Calculated properties

1. monoclinic GeO6Si2 (C2): GGA-PBEsol calculated minimum direct energy gap 4.662 eV
2. cubic Al2FeRh (Fm-3m), at the lattice parameters of LiRhAl2: GGA-PBEsol (remark: doubtful) electronic density of states near the Fermi level (within about 0.2 eV) 0.685 states/eV per atom, largest single-site spin moment (m_max) 0.000 Bohr magnetons, degree of spin polarisation around EF -21.42 %
3. monoclinic O6Si2Ti (C2), biaxial ε∥ = -3%, (001) plane: rigid-ion Morse (force field) volume per atom 13.6 Å³ per atom
4. trigonal AlO3Y (P3m1): HSEsol calculated bandgap 4.71 eV